With DFT (LDA), we obtain for As2 Ca1 Mg4 P2 Sr1 (Cmmm) (remark: doubtful: it includes the strain energy of another functional's geometry) a SrMg₂AsP–CaMg₂AsP mixing energy (Cmmm endmembers as reference) of 1.569 meV per atom.